Computed values

- Si(100)-(2×1), with one H on each dimer atom, etch step (*Si)2SiF2 + H2O(g) → (*Si)SiF2(OH) + *SiH (H2O breaking the Si-Si back bond; once the site has reacted with 1 HF), 1.18 nm² cell: rev-vdW-DF2//r2SCAN+rVV10 (remark: not checked against measurements) initial-state adsorption energy E_ads (negative values indicate binding) -0.19 eV, energy change from the separated reactants to the product -0.73 eV